{"formula": "intermetallic CaSc3Pt8", "sg": "R3m", "xc": "r2SCAN", "interband ε2 (3 eV)": 15, "interband ε2 (5 eV)": 6.2}